First-principles data

Task: estimate the binary-encounter-Bethe (BEB) theory on Hartree-Fock orbitals with an ωB97M-V threshold result for gaseous AlEtCl (name: chloro(ethyl)aluminium) (remark: not checked against measurements).
Answer: peak value of the total electron ionisation cross-section Q_ion 12.1 Å² and electron energy E_max at peak ionization cross section 66 eV